DFT results

Within DFT (r2SCAN), monoclinic lutetium orthoniobate [P2/c, monoclinic] is found to have a distance between the nearest niobium and oxygen atoms of 1.86 Å and a distance between the nearest lutetium and oxygen atoms of 2.27 Å.
Conduction electrons in orthorhombic BaUSi2O8 [Cmcm, orthorhombic] was studied in r²SCAN with spin–orbit coupling (remark: The electrons are so heavy that they may hop rather than move in bands, which the calculation assumes), where its thermopower S with 1e+18 carriers/cm³ at 600 K equals -832 μV K⁻¹, its thermopower S with 1e+19 carriers/cm³ at 600 K equals -634 μV K⁻¹, its thermopower S with 1e+20 carriers/cm³ at 600 K equals -436 μV K⁻¹ and its thermopower S with 1e+21 carriers/cm³ at 600 K equals -236 μV K⁻¹.
eta-W4Ni2C was studied in DFT (r2SCAN), where its per-axis rms displacement of W atoms from equilibrium at 0 K equals 0.027 Å, its per-axis rms displacement of Ni atoms from equilibrium at 0 K equals 0.037 Å and its per-axis rms displacement of C atoms from equilibrium at 0 K equals 0.049 Å.
Within r²SCAN with spin–orbit coupling, orthorhombic HgCd2S3 [Cmc2_1, orthorhombic] (remark: The undoped crystal's own electrons and holes change the coefficient by 10 μV/K or more up to 10¹⁸ per cm³ at 900 K, and the second set's often at heavier doping and lower temperature too. Those values hang on the gap, and on giving electrons and holes the same relaxation time. r2SCAN usually makes a gap too narrow. HSE06 gives these bands a gap of 1.60 eV) is found to have a Seebeck coefficient S of the undoped material at 600 K of -667 μV K⁻¹ and a Seebeck coefficient S of the undoped material at 900 K of -430 μV K⁻¹.
Within r²SCAN and HSE06, NaGdGeO4 [Pnma] is found to have a highest longitudinal-optic (LO) polar mode frequency of 847 cm-1.
ZnGeO3 [C2/c] was studied in DFT (r2SCAN), where its frequency of the strongest IR mode equals 724 cm-1, its integrated molar absorption coefficient of the strongest IR band equals 541 km/mol, its total intensity of the IR-active modes equals 2881 km/mol and its highest longitudinal-optic (LO) polar mode frequency equals 864 cm-1.
hexagonal C40 titanium disilicide (calculated at 600 K) was studied in DFT (r2SCAN), where its upper cut-off frequency enclosing 50% of the integrated spectral thermal conductivity κ(ω) equals 135 cm-1 and its upper cut-off frequency enclosing 90% of the integrated spectral thermal conductivity κ(ω) equals 267 cm-1.
AgC2N2H4S [P-1] was studied in hybrid DFT (HSE06), where its high-frequency relative permittivity equals 3.35, its refractive index n equals 1.83, its birefringence Δn equals 0.289, its normal-incidence reflectivity from ε_∞ equals 0.086 and its electronic polarizability equals 12.0 Å³ per formula unit.